Simulation summary

Q: What does optB86b-vdW give for a freestanding sheet of In3SbTe6 (remark: doubtful: it includes the strain energy of another functional's geometry)?
A: The E_form is -0.13 eV per atom.

Q: What does rev-vdW-DF2 give for TiMo3Se8 in P-6m2?
A: The E_form is -0.76 eV per atom.